r2SCAN run on InCo4AgSe8 (space group F-43m, no. 216) finished: E_f = -0.4 eV per atom
r2SCANh run on Sr2B2O5 (space group P21/c, no. 14) (remark: without LO-TO splitting) finished: highest phonon wavenumber at q = 0 (without LO–TO splitting) = 1396 1/cm